Computed values

We ran r²SCAN with HSE06 band edges on a Ge interstitial in ilmenite-type ZnGeO₃ (growth conditions most conducive to defect formation) (remark: further charges may be stable) and found that its formation energy in the +4 charge state with the Fermi level at the valence band maximum is -7.97 eV, its formation energy in the +3 charge state with the Fermi level at the valence band maximum is -4.63 eV, its formation energy in the +2 charge state with the Fermi level at the valence band maximum is -1.81 eV and its formation energy in the 0 charge state with the Fermi level at the valence band maximum is 6.80 eV.
When O incorporated on the Sb sublattice in wurtzite AlSb (growth conditions most conducive to defect formation) is calculated with r²SCAN+rVV10 with HSE06 band edges (remark: further charges may be stable), the formation energy in the +1 charge state with the Fermi level at the valence band maximum is 2.95 eV, the formation energy in the 0 charge state with the Fermi level at the valence band maximum is 3.54 eV, the formation energy in the -1 charge state with the Fermi level at the valence band maximum is 4.11 eV, the formation energy in the -2 charge state with the Fermi level at the valence band maximum is 5.73 eV and the formation energy in the -3 charge state with the Fermi level at the valence band maximum is 7.51 eV.
When an Au monovacancy in NaAu(IO₃)₄ (space group P1) (chemical potential limit: equilibrium with host decomposition phases) is calculated with r²SCAN with HSE06 band edges (remark: further charges may be stable), the formation energy in the +3 charge state with the Fermi level at the valence band maximum is -1.44 eV, the formation energy in the +2 charge state with the Fermi level at the valence band maximum is -0.54 eV, the formation energy in the +1 charge state with the Fermi level at the valence band maximum is -0.04 eV, the formation energy in the 0 charge state with the Fermi level at the valence band maximum is 2.48 eV, the formation energy in the -1 charge state with the Fermi level at the valence band maximum is 4.43 eV and the formation energy in the -2 charge state with the Fermi level at the valence band maximum is 7.07 eV.
We ran r²SCAN with HSE06 band edges on Si on Ge's site in diamond-cubic Ge (space group Fd-3m) (in the growth that favours it most) and found that its formation energy in the 0 charge state with the Fermi level at the valence band maximum is 0.06 eV.
When a Sn antisite on the Zn site in Zn₂Sn₂As₃N (space group C2) (chemical potential limit: equilibrium with host decomposition phases) is calculated with r²SCAN with HSE06 band edges (remark: further charges may be stable), the formation energy in the +2 charge state with the Fermi level at the valence band maximum is 0.19 eV, the formation energy in the +1 charge state with the Fermi level at the valence band maximum is 0.46 eV and the formation energy in the 0 charge state with the Fermi level at the valence band maximum is 0.73 eV.
We ran r²SCAN with HSE06 band edges on Mg incorporated on the Sm sublattice in Sm(IO₃)₃ (space group P2₁/c) (chemical potential limit: equilibrium with host decomposition phases) (remark: further charges may be stable) and found that its formation energy in the +3 charge state with the Fermi level at the valence band maximum is -0.51 eV, its formation energy in the +1 charge state with the Fermi level at the valence band maximum is 1.35 eV, its formation energy in the 0 charge state with the Fermi level at the valence band maximum is 2.28 eV and its formation energy in the -1 charge state with the Fermi level at the valence band maximum is 3.61 eV.
When Eu incorporated on the Mg sublattice in olivine-type Mg₂SiSe₄ (Wyckoff 4c, x = 0.23, y = 0.25, z = 0.49, in the chemical potential limit that most favors the defect) is calculated with r²SCAN with HSE06 band edges, the formation energy in the +2 charge state with the Fermi level at the valence band maximum is 0.49 eV, the formation energy in the +1 charge state with the Fermi level at the valence band maximum is -0.14 eV, the formation energy in the 0 charge state with the Fermi level at the valence band maximum is 0.71 eV and the formation energy in the -1 charge state with the Fermi level at the valence band maximum is 4.27 eV.
We ran r²SCAN with HSE06 band edges on S vacancy in rock-salt CdS (space group Fm-3m) (in the growth that favours it most) (remark: further charges may be stable) and found that its formation energy in the +2 charge state with the Fermi level at the valence band maximum is -1.69 eV, its formation energy in the +1 charge state with the Fermi level at the valence band maximum is -0.46 eV and its formation energy in the 0 charge state with the Fermi level at the valence band maximum is 0.77 eV.